1. non-crystalline Hf0.37Zr0.32Ta0.31O2.155: r2SCAN+rVV10 (remark: a learned potential made the glass) volumetric mass density 7.535 g/cc, modulus of elasticity 123 GPa, average number of nearest neighbors per cation 6.25, average bond length d_avg 2.076 Å, ΔE_f -3.46 eV/atom
2. amorphous Zr56La34Ti10 oxide: r2SCAN+rVV10 (remark: a learned potential made the glass) volumetric mass density 5.643 g/cc, modulus of elasticity 112 GPa, average number of nearest neighbors per cation 6.63, average bond length d_avg 2.259 Å, ΔE_f -3.69 eV/atom
3. non-crystalline Sn0.72Si0.17W0.11O2.11: r2SCAN meta-GGA (remark: a learned potential made the glass) zero-frequency dielectric constant 12.4
4. amorphous B54Si31Ti15 oxide: r2SCAN+rVV10 (remark: a learned potential made the glass) volumetric mass density 2.281 g/cc, modulus of elasticity 41.1 GPa, average number of nearest neighbors per cation 3.58, average bond length d_avg 1.548 Å, ΔE_f -2.78 eV/atom
5. non-crystalline Hf0.62La0.38O1.81: r2SCAN with HSE06's shift (remark: a learned potential made the glass) calculated Tauc-plot optical bandgap 5.43 eV, refractive index at a wavelength of 633 nm 2.067
6. amorphous Ti38Hf33La29 oxide: r2SCAN+rVV10 (remark: a learned potential made the glass) volumetric mass density 6.482 g/cc, modulus of elasticity 109 GPa, average number of nearest neighbors per cation 6.35, average bond length d_avg 2.191 Å, ΔE_f -3.63 eV/atom
7. non-crystalline hafnium aluminum lanthanum oxynitride (Al/(Hf+Al+La) = 0.18, La/(Hf+Al+La) = 0.08, N/(N+O) = 0.25): r2SCAN with HSE06's shift (remark: a learned potential made the glass) calculated Tauc-plot optical bandgap 3.96 eV, refractive index at a wavelength of 633 nm 2.196
8. non-crystalline Ge0.39Si0.11Sb0.06Te0.44: r2SCAN+rVV10 (remark: a learned potential made the glass) volumetric mass density 5.209 g/cc, modulus of elasticity 31.9 GPa, average coordination number 3.09, average bond length d_avg 2.626 Å, ΔE_f 0.0788 eV/atom
9. non-crystalline Ge0.21Si0.42Se0.37: r2SCAN with HSE06's shift (remark: a learned potential made the glass) refractive index at a wavelength of 1550 nm 3.164
10. non-crystalline In0.5Sn0.28Al0.16Zn0.06O1.61: r2SCAN meta-GGA (remark: a learned potential made the glass) zero-frequency dielectric constant 15.0
11. non-crystalline W0.75Hf0.1N0.15: r2SCAN meta-GGA (remark: a learned potential made the glass) volumetric mass density 16.95 g/cc, average coordination number 11.5, average bond length d_avg 2.821 Å, ΔE_f 0.105 eV/atom
12. non-crystalline Hf0.7Sr0.19Zr0.11O1.81: r2SCAN meta-GGA (remark: a learned potential made the glass) zero-frequency dielectric constant 17.2
13. amorphous Si50Y33Al17 oxynitride with 32% N: r2SCAN with HSE06's shift (remark: a learned potential made the glass) calculated Tauc-plot optical bandgap 4.61 eV, refractive index at a wavelength of 633 nm 1.866
14. non-crystalline Si0.81P0.19O2.1: r2SCAN meta-GGA (remark: a learned potential made the glass) zero-frequency dielectric constant 4.05
15. amorphous La oxide: r2SCAN meta-GGA (remark: a learned potential made the glass) zero-frequency dielectric constant 25.8
16. a-Co0.41Fe0.28Nb0.15B0.16: r2SCAN meta-GGA (remark: a learned potential made the glass) volumetric mass density 8.142 g/cc, average coordination number 12.3, average bond length d_avg 2.528 Å, ΔE_f -0.00361 eV/atom
17. non-crystalline Ge0.37Se0.63: r2SCAN+rVV10 (remark: a learned potential made the glass) volumetric mass density 4.328 g/cc, modulus of elasticity 19.2 GPa, average coordination number 2.71, average bond length d_avg 2.393 Å, ΔE_f -0.192 eV/atom
18. non-crystalline Ge0.06Te0.74Se0.2: r2SCAN+rVV10 (remark: a learned potential made the glass) volumetric mass density 5.421 g/cc, modulus of elasticity 18.3 GPa, average coordination number 2.34, average bond length d_avg 2.717 Å, ΔE_f 0.0751 eV/atom
19. non-crystalline Ge0.45Te0.19Se0.36: r2SCAN meta-GGA (remark: a learned potential made the glass) zero-frequency dielectric constant 19.9
20. non-crystalline In0.37Mg0.27Sn0.19W0.17O1.715: r2SCAN with HSE06's shift (remark: a learned potential made the glass) calculated Tauc-plot optical bandgap 3.55 eV, refractive index at a wavelength of 633 nm 2.012
21. non-crystalline Zr0.9Ta0.1O2.05: r2SCAN+rVV10 (remark: a learned potential made the glass) volumetric mass density 5.782 g/cc, modulus of elasticity 130 GPa, average number of nearest neighbors per cation 6.47, average bond length d_avg 2.123 Å, ΔE_f -3.59 eV/atom
22. non-crystalline Sb0.24Te0.76: r2SCAN+rVV10 (remark: a learned potential made the glass) volumetric mass density 5.880 g/cc, modulus of elasticity 20.4 GPa, ΔE_f 0.0504 eV/atom
23. non-crystalline Al0.73Ta0.18Zr0.09O1.725: r2SCAN with HSE06's shift (remark: a learned potential made the glass) calculated Tauc-plot optical bandgap 5.02 eV, refractive index at a wavelength of 633 nm 1.826
24. non-crystalline Ga0.14Ge0.29Te0.57: r2SCAN with HSE06's shift (remark: a learned potential made the glass) refractive index at a wavelength of 1550 nm 4.105
25. non-crystalline silicon lanthanum oxynitride (La/(Si+La) = 0.14, N/(N+O) = 0.06): r2SCAN with HSE06's shift (remark: a learned potential made the glass) refractive index at a wavelength of 633 nm 1.591
26. amorphous Sn39Zn35Hf26 oxide: r2SCAN meta-GGA (remark: a learned potential made the glass) zero-frequency dielectric constant 15.2
27. non-crystalline In0.42Si0.28Al0.15Sn0.15O1.715: r2SCAN meta-GGA (remark: a learned potential made the glass) zero-frequency dielectric constant 11.2
28. non-crystalline Ge0.05Sb0.58S0.37: r2SCAN with HSE06's shift (remark: a learned potential made the glass) refractive index at a wavelength of 1550 nm 4.308
29. non-crystalline Ge0.33Te0.2Se0.47: r2SCAN+rVV10 (remark: a learned potential made the glass) volumetric mass density 4.578 g/cc, modulus of elasticity 17.9 GPa, average coordination number 2.67, average bond length d_avg 2.461 Å, ΔE_f -0.126 eV/atom
30. non-crystalline Ta0.88Si0.12O2.44: r2SCAN+rVV10 (remark: a learned potential made the glass) volumetric mass density 6.818 g/cc, modulus of elasticity 85.4 GPa, average number of nearest neighbors per cation 5.32, average bond length d_avg 1.918 Å, ΔE_f -3.01 eV/atom
31. non-crystalline In0.08As0.2Te0.26Se0.46: r2SCAN with HSE06's shift (remark: a learned potential made the glass) refractive index at a wavelength of 1550 nm 3.079
32. non-crystalline Si0.84La0.16O1.92: HSE06 hybrid DFT (remark: a learned potential made the glass) calculated bandgap with tail states 5.87 eV